First-principles data

Formula, Space group, System, Method, Remark, Result
tetragonal ZnAg2SiTe4, I-4, "Zn_Ag, Wyckoff position 2a at (0, 0, 0), chemical potentials most favourable to the defect", r2SCAN+rVV10 with HSE06 band edges, further charges may be stable, formation energy with Fermi level at valence band top (charge +1) -0.02 eV
orthorhombic AlBa3O4F, Pnma, "(1 0 0) surface plane, O-terminated, with Ba beneath", DFT-r2SCAN, -, outer atoms move out from slab middle (O) -0.28 Å
orthorhombic Cu2GeTe3, Imm2, -, r2SCAN+rVV10, -, calculated band gap with spin-orbit coupling 0.00 eV
CaPbF6, Fm-3m, "Li on Ca's site, in equilibrium with the phases into which the crystal would decompose", r2SCAN with HSE06 band edges, further charges may be stable, formation energy with Fermi level at valence band top (charge 0) 1.71 eV; formation energy with Fermi level at valence band top (charge -1) 4.45 eV
ilmenite-type VCuO3, R-3, "N_O, at the defect's most favorable μ limit", r2SCAN with HSE06 band edges, -, formation energy with Fermi level in mid gap 2.61 eV
monoclinic Al2InP3, Cc, "V_P, Wyckoff position 4a (0.14, 0.09, 0.39)", r2SCAN with HSE06 band edges, -, unpaired electrons (charge +3) 0.00; unpaired electrons (charge +1) 0.00; unpaired electrons (charge 0) 1; unpaired electrons (charge -1) 0.00
bixbyite Y2O3, -, "migration of the antimony interstitial, q = -1", DFT-HSE06, -, migration barrier (in all three dimensions) 1.57 eV
CsPO2S, P-1, "(010) surface, ending in S over Cs, from the bulk band edges", r2SCAN+rVV10, -, ionization potential 5.6 eV